First-principles data

Task: estimate the transition-state theory on r2SCAN+rVV10 result for HfCl4 adsorbed on a full inhibitor layer of benzotriazole (bound by benzotriazole → C6H5N3*; 2.0 per nm²) on bare (110) face of tungsten (cell footprint 1.48 nm²) (remark: not checked against measurements; with estimated vibrations).
Answer: Arrhenius activation energy of molecular desorption at 250 °C 1.37 eV, lg(A/s⁻¹) for desorption of the undissociated molecule, T = 250 °C 18.3, 150 °C rate constant for desorption as the intact molecule, as log10(k/s⁻¹) 2.0, 250 °C rate constant for desorption as the intact molecule, as log10(k/s⁻¹) 5.1 and 350 °C rate constant for desorption as the intact molecule, as log10(k/s⁻¹) 7.2

Task: estimate the transition-state theory on ωB97M-V//r2SCAN+rVV10 result for FC6H4NH2 adsorbed on a-Si3N4 with an areal density of 4.3 per nm² for NH2 and 4.3 per nm² for NH (cell footprint 1.16 nm²) (remark: not checked against measurements; one patch of a glass that a learned potential made; the reference surface relaxed to a lower form; the slab has a lower form).
Answer: Arrhenius activation energy of molecular desorption at 250 °C 0.80 eV, 150 °C rate constant for desorption as the intact molecule, as log10(k/s⁻¹) 8.0, 250 °C rate constant for desorption as the intact molecule, as log10(k/s⁻¹) 9.9, 350 °C rate constant for desorption as the intact molecule, as log10(k/s⁻¹) 11.1 and 450 °C rate constant for desorption as the intact molecule, as log10(k/s⁻¹) 11.9

Q: What does transition-state theory on rev-vdW-DF2//r2SCAN+rVV10 give for trimethoxy(propyl)silane adsorbed on amorphous SiO2 with 4.1 OH/nm² (cell footprint 1.45 nm²) (remark: not checked against measurements; one patch of a glass that a learned potential made; the slab has a lower form)?
A: The Arrhenius activation energy of molecular desorption at 250 °C is 1.25 eV, the 150 °C rate constant for desorption as the intact molecule, as log10(k/s⁻¹) is 5.6, the 250 °C rate constant for desorption as the intact molecule, as log10(k/s⁻¹) is 8.5, the 350 °C rate constant for desorption as the intact molecule, as log10(k/s⁻¹) is 10.4 and the 450 °C rate constant for desorption as the intact molecule, as log10(k/s⁻¹) is 11.8.

Task: estimate the transition-state theory on HSE06-D3(BJ)//r2SCAN+rVV10 result for Mo(C6H6)2 adsorbed on a full inhibitor layer of aniline (bound by aniline + OH* → C6H6N* + H2O; 4.5 per nm²), less one molecule per cell, on amorphous Al2O3 with 7.2 OH/nm² (cell footprint 1.11 nm²) (remark: not checked against measurements; a structure isn't fully relaxed; one patch of a glass that a learned potential made; the slab has a lower form; with estimated vibrations).
Answer: Arrhenius activation energy of molecular desorption at 250 °C 0.64 eV, 150 °C rate constant for desorption as the intact molecule, as log10(k/s⁻¹) 8.8, 250 °C rate constant for desorption as the intact molecule, as log10(k/s⁻¹) 10.3 and 350 °C rate constant for desorption as the intact molecule, as log10(k/s⁻¹) 11.3

Q: What does transition-state theory on ωB97M-V//r2SCAN+rVV10 give for aniline adsorbed on (001)-oriented monoclinic HfO2 with an aminated surface of 3.8 NH2 bridges and 3.8 OH bridges per nm² (cell footprint 1.06 nm²) (remark: not checked against measurements; the slab has a lower form)?
A: The Arrhenius activation energy of molecular desorption at 250 °C is 0.98 eV, the 150 °C rate constant for desorption as the intact molecule, as log10(k/s⁻¹) is 6.1, the 250 °C rate constant for desorption as the intact molecule, as log10(k/s⁻¹) is 8.3, the 350 °C rate constant for desorption as the intact molecule, as log10(k/s⁻¹) is 9.8 and the 450 °C rate constant for desorption as the intact molecule, as log10(k/s⁻¹) is 10.9.

Task: estimate the transition-state theory on optB88-vdW//r2SCAN+rVV10 result for tetrakis(dimethylamido)hafnium adsorbed on a full inhibitor layer of methanesulfonic acid (bound by MeSO3H → CH3SO3* + ½ H2; 5.7 per nm²), less one molecule per cell, on bare Ru(0001) (1.57 nm² cell) (remark: not checked against measurements; the inhibitors move aside, over an unknown barrier; with estimated vibrations).
Answer: Arrhenius activation energy of molecular desorption at 250 °C 1.65 eV, 150 °C rate constant for desorption as the intact molecule, as log10(k/s⁻¹) 3.9, 250 °C rate constant for desorption as the intact molecule, as log10(k/s⁻¹) 7.7 and 350 °C rate constant for desorption as the intact molecule, as log10(k/s⁻¹) 10.2

Task: estimate the transition-state theory on optB88-vdW//r2SCAN+rVV10 result for HfCl4 adsorbed on a full inhibitor layer of pyridine (bound by pyridine → C5H4N* + ½ H2; 4.5 per nm²), less one molecule per cell, on clean TiN(100) (cell footprint 1.78 nm²) (remark: not checked against measurements; with estimated vibrations).
Answer: Arrhenius activation energy of molecular desorption at 250 °C 0.92 eV, 150 °C rate constant for desorption as the intact molecule, as log10(k/s⁻¹) 7.0, 250 °C rate constant for desorption as the intact molecule, as log10(k/s⁻¹) 9.1 and 350 °C rate constant for desorption as the intact molecule, as log10(k/s⁻¹) 10.6